DFT results

Ag<sub>2</sub>CaO<sub>4</sub> (Pbcm) / r2SCAN meta-GGA / splitting of the top two valence bands: 0.00 eV
TlCuZrSe3 (Cmcm) / r2SCAN meta-GGA / splitting of the top two valence bands: 0.24 eV
Sc2S3 (R-3) / r2SCAN meta-GGA / splitting of the top two valence bands: 0.00 eV
USr<sub>3</sub>S<sub>6</sub> (R-3c) / r²SCAN+rVV10 / splitting of the top two valence bands: 0.08 eV
Sr<sub>5</sub>B<sub>3</sub>O<sub>9</sub>F (Pnma) / r2SCAN meta-GGA / splitting of the top two valence bands: 0.00 eV
NaK<sub>2</sub>BrF<sub>2</sub> (P4/mmm) / r2SCAN meta-GGA / splitting of the top two valence bands: 0.00 eV
C<sub>10</sub>H<sub>3</sub>Br<sub>2</sub>Cl<sub>2</sub>IN<sub>2</sub> (P1) / r²SCAN+rVV10 / splitting of the top two valence bands: 0.18 eV
CsCO<sub>3</sub> (P2<sub>1</sub>/c) / r2SCAN meta-GGA / splitting of the top two valence bands: 0.00 eV
Bi<sub>2</sub>CdMgRb<sub>2</sub> (P-4m2) / r²SCAN+rVV10 / splitting of the top two valence bands: 0.00 eV
Os<sub>2</sub>AsP<sub>3</sub> (Pm) / r2SCAN meta-GGA / splitting of the top two valence bands: 0.16 eV
InBa<sub>3</sub>As<sub>3</sub> (Cmce) / r²SCAN+rVV10 / splitting of the top two valence bands: 0.00 eV
BeRb<sub>4</sub>Br<sub>6</sub> (Cm) / r²SCAN+rVV10 / splitting of the top two valence bands: 0.00 eV
C7H10AgN3O3 (P-1) / r²SCAN+rVV10 / splitting of the top two valence bands: 0.42 eV
TlUO3Cl (P21/m) / r²SCAN+rVV10 / splitting of the top two valence bands: 0.32 eV
C<sub>28</sub>H<sub>24</sub>N<sub>2</sub>S<sub>2</sub> (P-1) / r²SCAN+rVV10 / splitting of the top two valence bands: 0.30 eV
Cs<sub>3</sub>TeO<sub>4</sub>Cl (P-43m) / r²SCAN+rVV10 / splitting of the top two valence bands: 0.00 eV
CdGeAsP (I2<sub>1</sub>2<sub>1</sub>2<sub>1</sub>) / r2SCAN meta-GGA / splitting of the top two valence bands: 0.10 eV
Rb2LiCaCl5 (Cmc21) / r²SCAN+rVV10 / splitting of the top two valence bands: 0.00 eV
Na<sub>3</sub>K<sub>5</sub>Cl<sub>8</sub> (R-3m) / r²SCAN+rVV10 / splitting of the top two valence bands: 0.00 eV
LiTlB<sub>2</sub>F<sub>8</sub> (R-3) / r2SCAN meta-GGA / splitting of the top two valence bands: 1.28 eV
Rb2Hf6O13 (C2/m) / r2SCAN meta-GGA / splitting of the top two valence bands: 0.01 eV
LaNaK<sub>2</sub>Br<sub>6</sub> (P2<sub>1</sub>/c) / r²SCAN+rVV10 / splitting of the top two valence bands: 0.00 eV
C<sub>28</sub>H<sub>22</sub>N<sub>4</sub> (P-1) / r²SCAN+rVV10 / splitting of the top two valence bands: 0.84 eV
CuBiP<sub>2</sub>Se<sub>6</sub> (R-3) / r²SCAN+rVV10 / splitting of the top two valence bands: 0.00 eV
Sr2InSbS5 (Cmc21) / r²SCAN+rVV10 / splitting of the top two valence bands: 0.41 eV
C14H6Br2S4 (P21/c) / r²SCAN+rVV10 / splitting of the top two valence bands: 0.00 eV
K<sub>5</sub>H<sub>3</sub>F<sub>2</sub> (C2/m) / r2SCAN meta-GGA / splitting of the top two valence bands: 0.08 eV
IBrCl (P1) / r²SCAN+rVV10 / splitting of the top two valence bands: 0.13 eV
BaCaAl4O8 (Imm2) / r2SCAN meta-GGA / splitting of the top two valence bands: 0.04 eV
ZnTl<sub>2</sub>K<sub>2</sub>F<sub>6</sub> (C2/m) / r2SCAN meta-GGA / splitting of the top two valence bands: 0.22 eV
CaK<sub>2</sub>I<sub>2</sub>Cl<sub>2</sub> (I4/mmm) / r²SCAN+rVV10 / splitting of the top two valence bands: 0.00 eV
CaSn2S4 (Pnma) / r²SCAN+rVV10 / splitting of the top two valence bands: 0.00 eV